{"compound": "Ba3YSe4", "space_group": "Cmmm, #65", "method": "r2SCAN+rVV10", "maximum ρλ over the transport axes [×10⁻¹⁶ Ω m²]": 38.8}
{"compound": "Zn2InAl2", "space_group": "I4/mmm, #139", "method": "r²SCAN", "maximum ρλ over the transport axes [×10⁻¹⁶ Ω m²]": 21.6}